DFT results

Compound & Space group & Method & Calculated bandgap [eV] \\
\hline
tetragonal Pb6HgTe7 & I4/mmm & HISS+SOC & 0.2 \\